| Compound | Symmetry | Case | Method | Remark | Result |
|---|---|---|---|---|---|
| Mo | Im-3m | Cu-Cl pair (Cu on Mo's site and Cl on Mo's site), 108-site supercell | RPBE on rescaled r2SCAN geometries | the same calculation in r2SCAN missed its lab check on indium's pairs in Cu and Ag | maximum binding energy among the configurations examined (attraction positive) 0.365 eV |
| Ru | P63/mmc | Cl-F pair (both atoms off-center substitutionals on Ru sites), 96-site cell, pair separation 4.37 Å (lattice sites 4.27 Å apart), no host neighbours in common, CN(Cl–Ru) = 3, CN(F–Ru) = 3 | r²SCAN | this method missed its lab check on indium's pairs in Cu and Ag; may include binding to the vacancies beside the guests | binding energy (positive for attraction) 0.035 eV |
| one Hf atom on free-standing monolayer 1T-HfS2 with two S vacancies, one in each face and as close as they can be | - | - | r2SCAN+rVV10 | this method missed its lab check; a site away from the opening is lower | binding energy at the most stable site, relative to the free atom (positive = bound) 5.60 eV; formation energy at the most stable site, referenced to bulk Hf 1.09 eV; ΔE at the most stable site, relative to an adatom on the defect-free sheet -0.82 eV |